Calculated properties

r2SCAN predicts that La8SbPTe6 (C2/m) has an electronic DOS in a window of about ±0.4 eV centered on the Fermi energy of 0.565 states/eV per atom and an enthalpy of mixing ΔH_mix from the R3̄m end members La₄PTe₃ and La₄SbTe₃ of 4.988 meV atom⁻¹.